With r2SCAN + SOC, we obtain for electrons as charge carriers in dibarium magnesium disilicate (C2/c, monoclinic) a thermoelectric power (TEP) at 300 K with doping of 1e+18 per cubic centimetre of -395 uV/K, a thermoelectric power (TEP) at 300 K with doping of 1e+19 per cubic centimetre of -205 uV/K and a thermoelectric power (TEP) at 300 K with doping of 1e+20 per cubic centimetre of -65 uV/K.
With r2SCAN + SOC, we obtain for hole carriers in Mg3HgS4 (P-43m, cubic) a thermoelectric power (TEP) at 300 K with doping of 1e+18 per cubic centimetre of 689 uV/K, a thermoelectric power (TEP) at 300 K with doping of 1e+19 per cubic centimetre of 492 uV/K, a thermoelectric power (TEP) at 300 K with doping of 1e+20 per cubic centimetre of 298 uV/K and a thermoelectric power (TEP) at 300 K with doping of 1e+21 per cubic centimetre of 132 uV/K.
With r2SCAN + SOC, we obtain for hole carriers in sodium magnesium hydride (Pnma, orthorhombic) a thermoelectric power (TEP) at 300 K with doping of 1e+18 per cubic centimetre of 535 uV/K, a thermoelectric power (TEP) at 300 K with doping of 1e+19 per cubic centimetre of 338 uV/K, a thermoelectric power (TEP) at 300 K with doping of 1e+20 per cubic centimetre of 157 uV/K and a thermoelectric power (TEP) at 300 K with doping of 1e+21 per cubic centimetre of 83 uV/K.
With r2SCAN + SOC, we obtain for hole carriers in Ba2Ta6O15(TeO3)2 (C2/m, monoclinic) a thermoelectric power (TEP) at 300 K with doping of 1e+18 per cubic centimetre of 711 uV/K, a thermoelectric power (TEP) at 300 K with doping of 1e+19 per cubic centimetre of 513 uV/K, a thermoelectric power (TEP) at 300 K with doping of 1e+20 per cubic centimetre of 320 uV/K and a thermoelectric power (TEP) at 300 K with doping of 1e+21 per cubic centimetre of 151 uV/K.